DFT results

With rev-vdW-DF2//r²SCAN+rVV10, we obtain for H2O adsorbed on a full inhibitor layer of acetic acid (bound by AcOH + OH* → C2H3O2* + H2O; 6.7 per nm²) on a-HfO2 (6.7 OH/nm²) (A = 1.19 nm² per cell) (remark: r2SCAN+rVV10 missed its lab check on layers' densities and losses; one patch of a glass that a learned potential made) an adsorption energy for molecular (undissociated) adsorption, negative if favourable of -0.56 eV.
With r²SCAN+rVV10, we obtain for dichlorobis(cyclopentadienyl)hafnium adsorbed on a full inhibitor layer of acetylacetone (enol) (bound by Hacac → C5H7O2* + ½ H2; 2.5 per nm²) on clean Ru(0001) surface (A = 1.57 nm² per cell) (remark: not checked against measurements) an adsorption energy for molecular (undissociated) adsorption, negative if favourable of -0.96 eV.
Calculations on tricarbonyl(cycloheptatriene)molybdenum adsorbed on clean W(110) surface (A = 1.13 nm² per cell) with RPBE//r²SCAN+rVV10 (remark: not checked against measurements; the adsorbed molecule has a nearly broken bond) yield an adsorption energy for molecular (undissociated) adsorption, negative if favourable of -2.81 eV.
Calculations on tricarbonyl(2,3-dimethylbutadiene)ruthenium adsorbed on a full inhibitor layer of acetic acid (bound by AcOH + NH2* → C2H3O2* + NH3; 4.3 per nm²), less one molecule per cell, on a-Si3N4 with 4.3 NH2/nm² and 4.3 NH/nm² (A = 1.16 nm² per cell) with HSE06-D3(BJ)//r²SCAN+rVV10 (remark: not checked against measurements; one patch of a glass that a learned potential made; the slab has a lower form) yield an adsorption energy for molecular (undissociated) adsorption, negative if favourable of -0.82 eV.
Calculations on tetrakis(ethylmethylamido)hafnium adsorbed on a full inhibitor layer of bis(dimethylamino)dimethylsilane (bound by SiMe2(NMe2)2 + H* → SiC4H12N* + C2H7N; 2.1 per nm²) on a-SiO2 (4.1 OH/nm²) (A = 1.45 nm² per cell) with HSE06-D3(BJ)//r²SCAN+rVV10 (remark: not checked against measurements; one patch of a glass that a learned potential made; the slab has a lower form) yield an adsorption energy for molecular (undissociated) adsorption, negative if favourable of -0.86 eV.